compound	space group	system	theory	remark	energy of formation [eV]
Ir2Ni	Pnma	neutral Ir vacancy (site 2 of 2), 24-atom cell, Ir-rich	vdW-DF3-opt2	doubtful: it includes the strain energy of another functional's geometry	1.5
K3Ta2FeO9	P-3m1	neutral Fe-on-Ta antisite, 30-atom cell, from the pure elements	PBEsol	doubtful	8.2